First-principles data

α-cristobalite SiO2(101) surface with 4.9 single silanol groups/nm², reaction O-H* + Ta(OMe)5 → O-Ta(OMe)4* + MeOH (first ligand exchange), 1.63 nm² supercell
functional: r2SCAN+rVV10
remark: charges from the smooth valence density
AIM charge of the reacting Ta atom in the transition structure: 2.94 e

gaseous AsH2(SiH3), name: (silyl)arsine
functional: G0W0@ωB97X-D3(BJ)//ωB97X-D3(BJ)
ionisation energy of occupied level 1, counted from the highest, degenerate levels grouped: 9.8 eV
ionisation energy of occupied level 2, counted from the highest, degenerate levels grouped: 11.4 eV
ionisation energy of occupied level 3, counted from the highest, degenerate levels grouped: 12.4 eV
ionisation energy of occupied level 4, counted from the highest, degenerate levels grouped: 13.0 eV
ionisation energy of occupied level 5, counted from the highest, degenerate levels grouped: 13.4 eV
ionisation energy of occupied level 6, counted from the highest, degenerate levels grouped: 17.6 eV

c-silicon, (Au_Si–Si_i) defect complex, μ_tot(q = +1) = 0 μB, μ_tot(q = 0) = 1 μB
functional: r²SCAN
remark: it has rearranged away from the named sites; one charge is never the lowest (negative U); one vibration describes it poorly; from an extrapolated curve; such values missed their lab check
Huang–Rhys factor S for relaxation in charge state 0 from the geometry of charge state +1: 15

surface reaction HCHO_ads → CH2_ads + O_ads on Mo(110) with 10.7 × 10¹⁴ cm⁻² of preadsorbed O, surface cell area 1.12 nm²
functional: rev-vdW-DF2
remark: the layer has a lower arrangement that the search missed
d(C–O) at the transition state for the bond being cleaved: 1.92 Å
abs(ν_imag) at the TS, rigid slab: 518 cm⁻¹
net Bader charge of the adsorbate at the transition state: -1.05 e
ZPE(TS) − ZPE(reactant state): -0.07 eV

In in place of one Sc atom 4.8 Å below the Sc-terminated ScSi(010) surface, axes c < a < b
functional: rev-vdW-DF2
remark: this method missed its lab check on pure metals
substitution energy E_sub with InH3 gas minus 3/2 H2 as the In reservoir and solid Sc as the Sc reservoir: 0.72 eV

hydroxylated m-ZrO2(-111) slab with 4.5 bridge-bonded OH per nm² of surface, C atom (bonded to 3 H and S) of intact adsorbed MeSO3H, θ = 0.75 nm⁻²
functional: HSE06 ΔSCF on r2SCAN+rVV10 geometries
remark: not checked against measurements; at best metastable, as a reacted form is lower; a bond of the surface opens
C 1s binding energy shift with respect to C bound to 3 H and one S in gaseous methanesulfonic acid: -1.65 eV

AlAs (aluminum arsenide) (space group F-43m, #216), PKA on the Al sublattice, 4-fold coordinated by As, 144 atoms in the cell, 0 K, knock-on direction ≈3° from [-1-1-1] and 68° from an outward bond vector, As atom 4.2 Å ahead and 2.1 Å off that line
functional: r2SCAN molecular dynamics
remark: not checked against measurements; from the kinematics of one head-on collision with a free atom
threshold Xe ion energy for any lasting displacement damage: 15.4 eV
electron beam energy threshold for any lasting displacement damage: 97.5 keV

C (space group Fd-3m), Mg on C's site next to O on C's site, charge +1, spin 3/2, about Cs symmetry, nucleus: C with 4 C at 1.52 to 1.55 Å, 4.74 Å from the atom with the most spin, mean of 4 alike
functional: r2SCAN on HSE06 geometries
remark: the ground state is unsure; in a test radical the isotropic part was over 25% off the all-electron value
¹³C Fermi contact term a: 8.95 MHz
axial component b of the carbon-13 hyperfine tensor (A∥ = a + 2b): 1.82 MHz

a-Ga-Zn-O (cation ratio Ga:Zn = 1:5), O atom (bonded to 1 Ga and 2 Zn; 2.94 Å from the defect) at an O vacancy holding two H (charge 0; as two H on metals; the missing O was bonded to 1 Ga and 3 Zn; nearest metals Ga at 1.8 Å, Zn at 2.0 Å, Zn at 2.7 Å, Zn at 2.8 Å and Zn at 3.1 Å)
functional: r²SCAN
remark: not checked against measurements; a learned potential made the glass; with the core hole its sign may differ
initial-state contribution to the O 1s binding energy shift from the average over O atoms in the defect-free film: -0.02 eV
initial-state contribution to the O 1s binding energy shift, referenced to the same atom with no defect present: 0.16 eV

clean β-Si3N4(0001) surface, surface Si atom (bonded to 3 N, and to N of the adsorbate; 0.4 Å below the adsorbate-free surface's top heavy atom) beside intact adsorbed NF3, θ = 0.67 nm⁻²
functional: r2SCAN+rVV10
remark: the surface is metastable, as it has a lower form; at best metastable, as a reacted form is lower
d_min(Si–N): 1.60 Å
length of the longest silicon–nitrogen bond: 1.76 Å
Si(surface)-N(adsorbate) bond distance: 2.16 Å

wurtzite aluminum nitride, (C_N–C_N) defect complex, charge -1, spin 1/2, about Cs symmetry, nucleus: Al with 3 N at 1.90 to 1.91 Å and 1 C at 1.91 Å, 3.63 Å from the atom with the most spin, mean of 2 alike
functional: DD-PBE0 on HSE06 geometries
²⁷Al quadrupolar coupling constant: -8.02 MHz
Voronoi spin population of the atom: 0.002 electrons

rocksalt-structured GaN with 4.17% of its cation sites taken by Li and 4.17% by Ta, 0 GPa, Ga44Li2Ta2N48 quasirandom supercell, single configuration
functional: r²SCAN
remark: not checked against measurements
unit-cell dimension a: 4.235 Å

reaction Rh(hfac)(CO)2* → Rh(CO)2* + hfac* on Rh(111) precovered with 10.2 Si per nm², 1.57 nm² cell, hfac: hexafluoroacetylacetonate
functional: harmonic transition-state theory on r2SCAN+rVV10//rev-vdW-DF2
remark: the same calculation in rev-vdW-DF2 missed its lab check on clean surfaces' barriers; the surface itself rearranges; the slab's lower magnetic state isn't used; may be too fast, as any rise to the separated fragments isn't counted
log10 of the forward rate constant in s⁻¹ at 200 °C: 10.3
log10 of the forward rate constant in s⁻¹ at 300 °C: 10.8
log10 of the forward rate constant in s⁻¹ at 400 °C: 11.2

2H-tungsten diselenide (space group P63/mmc, #194), (P_Se–Ta_W) defect complex, 2H polytype, at the measured lattice, charge 0, Cs symmetry, atom: the defect's P, with 2 W and 1 Ta as neighbours
functional: r²SCAN
on-site force constant along the stiffest axis (all other atoms fixed): 14.6 eV/Å²
self-force constant along the middle principal axis with the rest of the lattice frozen: 13.6 eV/Å²
smallest eigenvalue of the on-site force-constant matrix with all other atoms held fixed: 12.3 eV/Å²

cubic scandia, Co interstitial migration, path: the lowest for long-range travel, charge +1
functional: GGA-PBEsol
remark: not checked against measurements
diffusion barrier: 1.46 eV
migration volume (positive if pressure raises the barrier): 3.9 Å3

surface reaction SiH3CH3_ads → CH3_ads + SiH3_ads on Mo5Si3(110), Si termination
functional: rev-vdW-DF2
remark: it probably has a faster way to split
d(C–Si) at the transition state for the bond being cleaved: 2.32 Å
abs(ν_imag) at the TS, rigid slab: 255 cm⁻¹
net Bader charge of the adsorbate at the transition state: -0.64 e
ZPE(TS) − ZPE(reactant state): -0.06 eV